Calculated properties

compound & space group & system & functional & result \\
\hline
cubic cesium rubidium niobium iodide CsRbNbI6 & F-43m, cubic & - & PET-OMAD-S (machine-learned potential) & shear modulus (Hill average) 6.95 GPa; Young's modulus (Hill average) 17.77 GPa; highest zone-centre vibration of the computed cell 183.6 cm⁻¹; Poisson's ratio (Hill average) 0.277; longitudinal speed of sound in a polycrystal 2.126 km/s; transverse speed of sound in a polycrystal 1.180 km/s \\
(100)-oriented tetragonal intermetallic TiTaCu surface & P4/nmm, tetragonal & 6.4 Å film & EAM (force field) & surface energy 1.87 J/m2 \\